First-principles data

At the r2SCAN level, a substrate-free layer, 0.62 nm thick, parallel to the (100) plane of cubic silver [Fm-3m, #225] ([011] transport, 3 ML slab, 300 K) (remark: not checked against measurements) shows a ballistic electrical conductance per unit width with a rigid -0.2 eV shift of the Fermi level of 6.85 G₀/nm, a ballistic electrical conductance per unit width with a rigid -0.1 eV shift of the Fermi level of 7.20 G₀/nm, a ballistic electrical conductance per unit width with a rigid +0.1 eV shift of the Fermi level of 7.70 G₀/nm and a ballistic electrical conductance per unit width with a rigid +0.2 eV shift of the Fermi level of 7.94 G₀/nm.

According to transition-state theory on r²SCAN+rVV10, RuO4 adsorbed on a full inhibitor layer of CF3COOH (bound by CF3COOH + OH* → C2O2F3* + H2O; 3.4 per nm²), less one molecule per cell, on amorphous SiO<sub>2</sub> with 4.1 OH per 100 Å² of surface (A = 1.45 nm² per cell) (remark: not checked against measurements; one patch of a glass that a learned potential made; the slab has a lower form; with estimated vibrations) has an activation energy for molecular desorption from the Arrhenius equation at 250 °C of 0.42 eV, a log10 of the prefactor of molecular desorption in s⁻¹ at 250 °C of 15.4, a log10 of the molecular desorption rate constant in s⁻¹ at 150 °C of 10.4, a log10 of the molecular desorption rate constant in s⁻¹ at 250 °C of 11.4 and a log10 of the molecular desorption rate constant in s⁻¹ at 350 °C of 12.0.

According to DD-r²SCAN, C on Si's site next to interstitial H in β-Si3N4 [P63/m] (net spin 1 μB at charge 0 and 0 μB at charge -1, in a metastable form at charge 0) (remark: it has rearranged away from the named sites; one charge is never the lowest (negative U); such values missed their lab check) has a vertical emission energy for radiative electron capture at charge state 0 of 3.55 eV, a vertical optical ionization energy, electron to the conduction band, initial charge state -1 of 5.51 eV, a classical (Franck-Condon) emission energy for radiative hole capture at charge -1 of 1.44 eV and a vertical excitation energy from the VBM to the defect level, initial charge state 0 of 3.40 eV.

According to rev-vdW-DF2, CHCC(C)CHCHC on Ir(211) (remark: this method missed its lab check) has a ΔE<sub>form</sub> (ref. CH<sub>4</sub>(g) and H<sub>2</sub>(g)) of 7.13 eV.

At the r2SCAN level, an In atom (bonded to 5 O and 1 H; to 6 O without the defect; 1.88 Å from the defect) at an O vacancy holding two H (charge 0; as two H on metals; the missing O was bonded to 1 In and 3 Zn; nearest metals Zn at 1.9 Å, In at 2.0 Å, Zn at 2.1 Å, Zn at 2.9 Å and Zn at 3.1 Å) in amorphous InGaZnO4 of low density (4.75 g/cm³) (remark: not checked against measurements; a learned potential made the glass; with the core hole its sign may differ) shows an In 1s XPS binding energy shift (initial-state approximation) referenced to the mean of all In sites in the defect-free film of 0.38 eV and an initial-state contribution to the In 1s binding energy shift, referenced to the same atom with no defect present of 0.10 eV.

According to B2GP-PLYP-D3(BJ)//ωB97X-D3(BJ), gaseous Si(SiMe3)F2 (name: difluoro(trimethylsilyl)silicon) has a first adiabatic ionization energy of 6.71 eV.

At the r²SCAN+rVV10 level, an inhibitor layer of butylamine (bound by BuNH2 → C4H10N* + ½ H2) on bare Mo(110) (1.54 nm² cell) (remark: this method missed its lab check on layers' densities and losses) shows a reaction energy per newly adsorbed molecule as the surface density rises from 0 to 0.7 molecules/nm² of -1.77 eV, a reaction energy per newly adsorbed molecule as the surface density rises from 0.7 to 1.3 molecules/nm² of -1.65 eV, a reaction energy per newly adsorbed molecule as the surface density rises from 1.3 to 2 molecules/nm² of -1.64 eV, a reaction energy per newly adsorbed molecule as the surface density rises from 2 to 2.6 molecules/nm² of -1.64 eV, a reaction energy per newly adsorbed molecule as the surface density rises from 2.6 to 3.3 molecules/nm² of -1.64 eV and a reaction energy per newly adsorbed molecule as the surface density rises from 3.3 to 3.9 molecules/nm² of -1.69 eV.

According to r²SCAN + transition-state theory, H interstitial in an amorphous Ga-Zn mixed oxide (Ga:Zn = 1:1 by moles of metal) (structure 4, 162 atoms per cell) (remark: a learned potential made the glass; the activation energy is too high, to judge by measurements) has an E<sub>a</sub> of defect diffusion in charge state +1, 100–400 °C of 1.12 eV and a log10 of the frequency factor D<sub>0</sub> for diffusion in cm²/s, charge +1, 100–400 °C of -1.7.

According to rev-vdW-DF2, the dissociation of adsorbed CH<sub>3</sub>C(C)CHCC to adsorbed CH<sub>3</sub>C(C)CHC and C on the Ru(0001) surface with atomic oxygen preadsorbed at a coverage of 11.8 nm⁻² (in-plane cell area 1.02 nm²) (remark: not checked against measurements) has a ΔE<sub>rxn</sub> (species adsorbed separately) of 0.70 eV.

According to HSE06, interstitial C next to interstitial F in diamond cubic Si [Fd-3m] (charge 0, spin 1/2, about Cs symmetry, nucleus: Si with 4 Si at 2.32 to 2.36 Å, 3.29 Å from the atom with the most spin, mean of 2 alike) (remark: sensitive to the k-mesh) has a net unpaired spin inside the atomic Voronoi polyhedron of 0.033 electrons, a PAW-sphere s spin population of the atom of 0.004 electrons, a p contribution to the site's PAW-sphere spin magnetisation of 0.013 electrons and an atomic d spin population ρ<sub>d</sub> (PAW sphere) of 0.001 electrons.

According to DD-r²SCAN, the N-H pair (N<sub>O</sub>–H<sub>i</sub>) in m-hafnium oxide (3-fold Hf-coordinated O site, mean distance 2.08 Å, total magnetic moment 0 μB for q = +2 and 1 μB for q = +1) (remark: one charge is never the lowest (negative U)) has a generalized coordinate change ΔQ, charge states +2/+1 of 4.68 amu^½ Å and a max. atomic displacement, +2/+1 of 0.60 Å.

At the ωB97M-V/SMD//B3LYP-D4 level, Ge–Ge bond cleavage in the SiGe cluster model GeH(GeH<sub>3</sub>)(SiH<sub>3</sub>)-GeH<sub>3</sub> by OH⁻ in aqueous solution (3 extra explicit H2O, [etchant] = 1 M, direct route, no adduct) (remark: this method missed its lab check; ωB97M-V's barriers for Ge and SiGe are far above those from measured etch rates) shows a gas-phase ΔE<sub>el</sub> part of the activation Gibbs energy at 25 °C of -3.4 kJ/mol, a continuum solvation contribution to the Gibbs energy of activation at 25 °C of 70.8 kJ/mol, a ZPE part of the Gibbs barrier (25 °C) of -4.1 kJ/mol, a finite-temperature enthalpy correction to the Gibbs free energy barrier (without ZPVE) at 25 °C of -0.8 kJ/mol and an entropic contribution (−TΔS‡) to the Gibbs free energy of activation at 25 °C of 53.1 kJ/mol.